Compound, Case, Functional, Remark, "log10 of the reactive sticking coefficient at 300 °C, neglecting site blocking by the layer"
reaction Rh(EtCp)(chd)* → Rh(cyclo[CH2CHCHCHCHCH])(EtCp)* + H* on Rh(111) precovered with 10.2 H per nm², "1.57 nm² cell, chd: 1,3-cyclohexadiene", harmonic transition-state theory on rev-vdW-DF2, "this method missed its lab check on clean surfaces' barriers; any barrier to entering the layer is left out; may be too fast, as any rise to the separated fragments isn't counted", 0.0
reaction Ru(cymene)(chd)* → Ru(cyclo[C(CH(CH3)2)CHCHC(CH2)CHCH])(chd)* + H* on Ru(0001) precovered with 7.5 O per nm², "1.59 nm² cell, chd: 1,3-cyclohexadiene, cymene: p-cymene", harmonic transition-state theory on r2SCAN+rVV10//rev-vdW-DF2, "the same calculation in rev-vdW-DF2 missed its lab check on clean surfaces' barriers; any barrier to entering the layer is left out; may be too fast, as any rise to the separated fragments isn't counted", 0.0
reaction CO* → C* + O* on Si-terminated NbSi2(10-12) precovered with 11.7 O per nm², supercell area of 1.53 nm², harmonic transition-state theory on rev-vdW-DF2, this method missed its lab check on clean surfaces' barriers; the layer has a lower arrangement that the search missed; the surface itself rearranges; may include a further rebuilding of the surface; any barrier to entering the layer is left out, 0.0
adsorbed HCOOH splitting into adsorbed HCO and OH on Mo(321) predosed with 1.2 PhEt per nm², "1.67 nm² cell, PhEt: ethylbenzene", harmonic transition-state theory on optB88-vdW//rev-vdW-DF2, the same calculation in rev-vdW-DF2 missed its lab check on clean surfaces' barriers; any barrier to entering the layer is left out, 0.0
reaction H2O2* → 2 OH* on Ir(111) precovered with 1.9 hfac per nm², "1.61 nm² cell, hfac: hexafluoroacetylacetonate", harmonic transition-state theory on RPBE//rev-vdW-DF2, the saddle has no imaginary mode on a rigid slab; any barrier to entering the layer is left out; the saddle is mainly another motion than the bond's breaking, -8.1
the reaction Pt(CH3)3(Cp)* → Pt(CH3)3* + (Cp)* on Si-terminated PtSi(011) (axes b < a < c) precovered with 2.5 H per nm², 1.58 nm² cell, harmonic transition-state theory on RPBE//rev-vdW-DF2, "the path may rise further; any barrier to entering the layer is left out; only an estimate, as no saddle converged; may be too fast, as any rise to the separated fragments isn't counted", -10.4
"Si2H6* → 2 SiH3* over the (111) face of C54-structured TiSi2, Si-terminated and bearing 10.3 CH3 per nm²", supercell area of 1.36 nm², harmonic transition-state theory on r2SCAN+rVV10//rev-vdW-DF2, "the same calculation in rev-vdW-DF2 missed its lab check on clean surfaces' barriers; the layer has a lower arrangement that the search missed; the barrier may be too high, as the path starts above the reactants' lowest state; the surface itself rearranges; the program warned about an electronic state; counts from the reactant's rearranged layer; the top may be too high, as its layer is in a higher form than the reactant's; may include a further rebuilding of the surface; the barrier may be too low, as DFT didn't follow the whole path", -27.5
reaction Si2H6* → SiH3SiH2* + H* on Ru/Si-terminated CsCl-type RuSi(110) with 2.1 trimethylenemethane (tmm) per nm² preadsorbed, "0.97 nm² cell, tmm: trimethylenemethane", harmonic transition-state theory on RPBE//rev-vdW-DF2, -, 0.0
the reaction Co(acac)2* → Co(CH3C(O)CHC(CH2)O)(acac)* + H* on Co/Si-terminated CoSi(100) precovered with 3.8 I per nm², "1.56 nm² cell, acac: acetylacetonate", harmonic transition-state theory on RPBE//rev-vdW-DF2, "the barrier may be too high, as the path starts above the reactants' lowest state; the search may have missed a lower arrangement of the layer; may be too fast, as any rise to the separated fragments isn't counted", -33.1